r2SCAN+rVV10 predicts that tin (100) on an alumina (11−20) (corundum type) substrate has a spacing of 2.54 Å. r2SCAN+rVV10 gives palladium (111) on a spinel-structured zinc gallate (001) substrate (remark: this method failed a lab check: a work of adhesion's change between two substrates) a work of separation of 1.39 J/m², a work of adhesion (at most twice the metal's surface energy) of 1.39 J/m² and a contact angle of 105 degrees. HSE06 with r2SCAN's spin-orbit shift gives the In2Se3-tet/platinum ditelluride vdW heterojunction a computed lower sheet's gap of 0.646 eV and a computed upper sheet's gap of 1.50 eV. r2SCAN+rVV10 predicts that wurtz-stannite Cu2CdSiSe4 (010) covered by tetragonal tin (110) has a shortest distance across of 2.60 Å and an interface dipole of 0.142 eV. r2SCAN+rVV10 gives Fm-3m ZrN(100) on Pm-3m ZrIr3(100) a work of separation of 4.17 J/m², a shortest distance across of 2.36 Å and a contact potential of -2.98 eV. r2SCAN+rVV10 with HSE06 band edges predicts that cubic indium phosphide (110) deposited on cubic lead sulfide (110), fit 2 has a valence offset (film less substrate) of -0.304 eV and a conduction offset (film less substrate) of 0.635 eV. r2SCAN+rVV10 predicts that X1-La2SiO5 (100) covered by cubic LaPb3 (110) (remark: this method failed a lab check: work of separation) has a work of separation of 0.887 J/m². r2SCAN+rVV10 with HSE06 band edges gives columbite calcium metaniobate (010) with a fcc copper (110) overlayer, fit 2 (remark: this method failed a lab check: a barrier's change between two metals on one substrate) an electron barrier of 1.16 eV and a hole barrier of 4.12 eV.